Computed values

r²SCAN run on WRu7 (P-6m2) finished: highest mode slope = 2.0 cm-1/GPa, highest mode Gruneisen parameter = 2.78, least Gruneisen parameter of modes from 50 cm-1 = 1.9, bulk modulus = 334 GPa
r²SCAN run on triclinic Ca₂Nb₂O₇ (calcium pyroniobate) (P1̄, No. 2), at a temperature of 300 K finished: frequency below which heat is carried in 100 nm grains (50%) = 66 cm-1, frequency below which heat is carried in 100 nm grains (90%) = 285 cm-1
r2SCAN+rVV10 run on monoclinic TaSe₃ (tantalum triselenide) (P2₁/m, No. 11), at a temperature of 600 K (remark: metallic, and in good metals electrons carry most of the heat; the lattice part leaves out scattering by electrons, so may be too high) finished: lattice thermal conductivity (a) = 0.58 W/(m K), lattice thermal conductivity (b) = 4.2 W/(m K), lattice thermal conductivity (c) = 1.1 W/(m K)
r²SCAN run on monoclinic Cu₆Sn₅ (C2/c, No. 15), at a temperature of 300 K (remark: metallic, and in good metals electrons carry most of the heat; the lattice part leaves out scattering by electrons, so may be too high) finished: electronic thermal conductivity by Wiedemann Franz at 300 K (PBEsol) = 65 W/(m K), lattice thermal conductivity (a) = 1.6 W/(m K), lattice thermal conductivity (b) = 1.5 W/(m K), lattice thermal conductivity (c) = 1.5 W/(m K) [measured: Cu6Sn5 (phase not stated): thermal conductivity 34.1 W/(m K); Cu6Sn5 (η, P63/mmc): thermal conductivity 34.1 W/(m K) (298 K)]
r²SCAN run on tetragonal LaCoIn₅ (P4/mmm, No. 123) finished: percent change of axes for 1 percent of volume (a) = 0.35, percent change of axes for 1 percent of volume (c) = 0.30
r²SCAN run on rhombohedral ZnAlAsSe (R3m, No. 160), at a temperature of 600 K finished: frequency below which heat is carried in 100 nm grains (50%) = 71 cm-1, frequency below which heat is carried in 100 nm grains (90%) = 145 cm-1
HSE06 + SOC run on Ag2ZnSnS4 (I-42m) finished: undoped Seebeck coefficient (a, 900 K) = -522 μV/K, undoped Seebeck coefficient (c, 900 K) = -460 μV/K
r²SCAN run on Co4MnS8 (C2/m), at 300 K finished: median speed (heat carriers along the worst direction) = 1.6 km/s, median lifetime (heat carriers along the worst direction) = 19 ps